First-principles data

## InGa4NAs4 [Cm], neutral Ga vacancy (site 3 of 4), 30-atom cell
r2SCAN results
average nearest-neighbor outward relaxation at the defect site: -0.229 Å
greatest distance moved by any host atom: 0.248 Å